Q: What does DFT (r2SCAN) give for tetragonal Sn3Pt4YSr2 (#115)?
A: The absorption of a small sphere in water (400 to 700 nm) is 23 μm²/μm³ and the absorption of a small sphere in water (700 to 1350 nm) is 8.3 μm²/μm³.

Task: estimate the DFT (r2SCAN) result for CaY (R-3m).
Answer: absorption of a small sphere in water (400 to 700 nm) 35 μm²/μm³ and absorption of a small sphere in water (700 to 1350 nm) 6.3 μm²/μm³

Q: What does DFT (r2SCAN) give for orthorhombic Au3LaSr (#63)?
A: The absorption of a small sphere in water (400 to 700 nm) is 27 μm²/μm³ and the absorption of a small sphere in water (700 to 1350 nm) is 6.7 μm²/μm³.

Task: estimate the DFT (r2SCAN) result for hexagonal V3Nb2Si (#194).
Answer: absorption of a small sphere in water (400 to 700 nm) 11 μm²/μm³ and absorption of a small sphere in water (700 to 1350 nm) 3.7 μm²/μm³

Q: What does DFT (r2SCAN) give for orthorhombic RhTaP (#62)?
A: The absorption of a small sphere in water (400 to 700 nm) is 11 μm²/μm³ and the absorption of a small sphere in water (700 to 1350 nm) is 4.4 μm²/μm³.

Q: What does DFT (r2SCAN) give for orthorhombic In5Rh2La (#71)?
A: The absorption of a small sphere in water (400 to 700 nm) is 17 μm²/μm³ and the absorption of a small sphere in water (700 to 1350 nm) is 5.5 μm²/μm³.

Q: What does DFT (r2SCAN) give for SrLa2Ni2 (P4/mbm)?
A: The absorption of a small sphere in water (400 to 700 nm) is 18 μm²/μm³ and the absorption of a small sphere in water (700 to 1350 nm) is 5.6 μm²/μm³.

Q: What does DFT (r2SCAN) give for tetragonal InZrHf2C (#123)?
A: The absorption of a small sphere in water (400 to 700 nm) is 7.2 μm²/μm³ and the absorption of a small sphere in water (700 to 1350 nm) is 5.2 μm²/μm³.

Q: What does DFT (r2SCAN) give for monoclinic SnPt2Rh8 (#12)?
A: The absorption of a small sphere in water (400 to 700 nm) is 9.0 μm²/μm³ and the absorption of a small sphere in water (700 to 1350 nm) is 1.8 μm²/μm³.

Q: What does DFT (r2SCAN) give for orthorhombic AlAuDy (#62)?
A: The absorption of a small sphere in water (400 to 700 nm) is 22 μm²/μm³ and the absorption of a small sphere in water (700 to 1350 nm) is 5.6 μm²/μm³.

Task: estimate the DFT (r2SCAN) result for hexagonal Sc4GeSiN2 (#187).
Answer: absorption of a small sphere in water (400 to 700 nm) 17 μm²/μm³ and absorption of a small sphere in water (700 to 1350 nm) 5.6 μm²/μm³

Task: estimate the DFT (r2SCAN) result for orthorhombic Sn3NiBa (#31).
Answer: absorption of a small sphere in water (400 to 700 nm) 17 μm²/μm³ and absorption of a small sphere in water (700 to 1350 nm) 4.0 μm²/μm³

Task: estimate the DFT (r2SCAN) result for PtAuZn (P2/m).
Answer: absorption of a small sphere in water (400 to 700 nm) 21 μm²/μm³ and absorption of a small sphere in water (700 to 1350 nm) 4.6 μm²/μm³

Task: estimate the DFT (r2SCAN) result for triclinic PdTi6N (#2).
Answer: absorption of a small sphere in water (400 to 700 nm) 14 μm²/μm³ and absorption of a small sphere in water (700 to 1350 nm) 4.3 μm²/μm³

Q: What does DFT (r2SCAN) give for orthorhombic Zn6Au5La3 (#71)?
A: The absorption of a small sphere in water (400 to 700 nm) is 22 μm²/μm³ and the absorption of a small sphere in water (700 to 1350 nm) is 4.4 μm²/μm³.

Task: estimate the DFT (r2SCAN) result for hexagonal La2SrSi6 (#191).
Answer: absorption of a small sphere in water (400 to 700 nm) 21 μm²/μm³ and absorption of a small sphere in water (700 to 1350 nm) 4.6 μm²/μm³

Q: What does r2SCAN+rVV10 give for Mn2Te2Se (R-3m)?
A: The absorption of a small sphere in water (400 to 700 nm) is 22 μm²/μm³ and the absorption of a small sphere in water (700 to 1350 nm) is 8.6 μm²/μm³.

Q: What does DFT (r2SCAN) give for hexagonal Ga3Zn2Ba (#191)?
A: The absorption of a small sphere in water (400 to 700 nm) is 11 μm²/μm³ and the absorption of a small sphere in water (700 to 1350 nm) is 3.7 μm²/μm³.

Task: estimate the DFT (r2SCAN) result for tetragonal AlGa4Fe (#140).
Answer: absorption of a small sphere in water (400 to 700 nm) 8.6 μm²/μm³ and absorption of a small sphere in water (700 to 1350 nm) 3.2 μm²/μm³

Task: estimate the DFT (r2SCAN) result for tetragonal InNb5 (#123).
Answer: absorption of a small sphere in water (400 to 700 nm) 13 μm²/μm³ and absorption of a small sphere in water (700 to 1350 nm) 3.6 μm²/μm³

Q: What does DFT (r2SCAN) give for tetragonal ZnMgCa2 (#123)?
A: The absorption of a small sphere in water (400 to 700 nm) is 34 μm²/μm³ and the absorption of a small sphere in water (700 to 1350 nm) is 7.1 μm²/μm³.

Q: What does DFT (r2SCAN) give for Y5ScAg6 (Cmmm)?
A: The absorption of a small sphere in water (400 to 700 nm) is 33 μm²/μm³ and the absorption of a small sphere in water (700 to 1350 nm) is 7.9 μm²/μm³.

Q: What does DFT (r2SCAN) give for orthorhombic Pd5Sr6 (#71)?
A: The absorption of a small sphere in water (400 to 700 nm) is 33 μm²/μm³ and the absorption of a small sphere in water (700 to 1350 nm) is 6.3 μm²/μm³.

Task: estimate the DFT (r2SCAN) result for cubic SnCoFeV (#216).
Answer: absorption of a small sphere in water (400 to 700 nm) 12 μm²/μm³ and absorption of a small sphere in water (700 to 1350 nm) 3.6 μm²/μm³

Task: estimate the DFT (r2SCAN) result for Sc2GaSi (P21/m).
Answer: absorption of a small sphere in water (400 to 700 nm) 15 μm²/μm³ and absorption of a small sphere in water (700 to 1350 nm) 8.1 μm²/μm³

Q: What does DFT (r2SCAN) give for hexagonal Al3CoY3Si2 (#189)?
A: The absorption of a small sphere in water (400 to 700 nm) is 10 μm²/μm³ and the absorption of a small sphere in water (700 to 1350 nm) is 3.7 μm²/μm³.

Q: What does DFT (r2SCAN) give for HfAg (P4/nmm)?
A: The absorption of a small sphere in water (400 to 700 nm) is 11 μm²/μm³ and the absorption of a small sphere in water (700 to 1350 nm) is 3.9 μm²/μm³.

Task: estimate the r2SCAN+rVV10 result for Dy4BIBr4 (C2/m).
Answer: absorption of a small sphere in water (400 to 700 nm) 12 μm²/μm³ and absorption of a small sphere in water (700 to 1350 nm) 9.2 μm²/μm³

Q: What does DFT (r2SCAN) give for rhombohedral TaHf3Sc3N8 (#166)?
A: The absorption of a small sphere in water (400 to 700 nm) is 4.8 μm²/μm³ and the absorption of a small sphere in water (700 to 1350 nm) is 30 μm²/μm³.

Task: estimate the DFT (r2SCAN) result for tetragonal In5CuSr (#123).
Answer: absorption of a small sphere in water (400 to 700 nm) 12 μm²/μm³ and absorption of a small sphere in water (700 to 1350 nm) 2.8 μm²/μm³

Q: What does DFT (r2SCAN) give for monoclinic YSeS (#14)?
A: The absorption of a small sphere in water (400 to 700 nm) is 15 μm²/μm³ and the absorption of a small sphere in water (700 to 1350 nm) is 1.6 μm²/μm³.

Task: estimate the DFT (r2SCAN) result for tetragonal NiTi10Sb5 (#97).
Answer: absorption of a small sphere in water (400 to 700 nm) 16 μm²/μm³ and absorption of a small sphere in water (700 to 1350 nm) 6.2 μm²/μm³